Calculated properties

amorphous InZnO_x (In/Zn = 5/1), In atom (bonded to 5 O; to 6 O without the defect; 2.80 Å from the defect) at an O vacancy (charge 0; the missing O was bonded to 3 In; nearest metals In at 1.5 Å, In at 1.9 Å, In at 2.7 Å, In at 2.8 Å and Zn at 2.9 Å); DFT-r2SCAN (remark: such values missed their lab check, which had only other elements; a learned potential made the glass); C_Q (e²qQ/h) of ¹¹⁵In: -220 MHz; η (EFG): 0.52
Si(111):H (1 H per top Si) + 3.5 HF/nm², recoil ejection of H from the surface, momentum imparted along the outward normal to the topmost atom, H, held to the surface by 1 H-Si bond, 1.15 nm² surface cell at 0 K; RPBE on r2SCAN geometries (remark: the same calculation in r2SCAN missed its lab check on differences between elements' cohesive energies); unrelaxed removal energy of neutral H (all atoms fixed): 3.71 eV
amorphous SiO2 with 4.1 OH per nm², etch step (*O)2Si(OH)2 + H2O(g) → (*O)Si(OH)3 + *OH (H2O breaking the Si-O back bond), at a site where one Si atom starts bonded to O at 1.60, O at 1.63, O at 1.64, O at 1.64 Å, 1.45 nm² cell; HSE06-D3(BJ)//r2SCAN+rVV10 (remark: not checked against measurements; one patch of a glass that a learned potential made; one site of one small amorphous model; the surface is metastable, as it has a lower form); reaction energy from the separated reactants to the product: -0.26 eV; reaction energy from the separated reactants to the product, at the best site found: -0.42 eV
4H-carborundum (space group No. 186), antisite C on the Si sublattice next to vanadium at the Si position, 4H polytype, charge 0, C1 symmetry, local vibrational mode: the 3rd highest of 6, mostly of atoms other than the defect's C, in a phonon gap; DFT-r2SCAN (remark: its lab check passed, but had no case like this); harmonic vibrational frequency: 697 cm⁻¹; harmonic frequency with ¹³C substituted for ¹²C at the defect C atom: 695 cm⁻¹
anion-site Se-doped P21/c monoclinic Hf₀.₅Zr₀.₅O₂ at 3.12% of anion sites, no applied stress, one SQS realization with cell contents Hf₁₆Zr₁₆O₆₂Se₂; r2SCAN+rVV10 (remark: not checked against measurements); energy above the polar orthorhombic phase (Pca2_1): -53.0 meV per formula unit
gas-phase oxidative addition of NH₃ to Ru(CH₂CHCH₂)₂ to form RuH(CH₂CHCH₂)₂(NH₂); PW6B95-D3(BJ)//ωB97X-D3(BJ) (remark: the same calculation in ωB97M-V missed its lab check on transition metals' reaction enthalpies); heat of reaction ΔH at 298 K: -31.4 kJ/mol
NiSi2 (space group Fm-3m), Co migration by the vacancy mechanism, starting from Co on Si's site and a vacancy of Si, whose lowest pair has Co moved to Ni's site; RPBE on r2SCAN geometries (remark: not checked against measurements; the host rearranges differently round the pair and the lone vacancy); vacancy–solute binding energy, positive for attraction: 0.55 eV
TiSi2 (space group Cmcm), Zn on Si's site, the lowest of the inequivalent sites, rich limits set by the pure elements or spontaneous vacancies, ignoring other compounds; optB86b-vdW on r2SCAN geometries (remark: not checked against measurements); solution energy of Zn under Ti-rich conditions, relative to bulk Zn: -0.73 eV; solution energy of Zn under Si-rich conditions, relative to bulk Zn: 0.12 eV